Q: What does PBEsol give for LaRu$_2$Zn$_2$C (P4/mmm, #123)?
A: The bulk modulus is 164 GPa.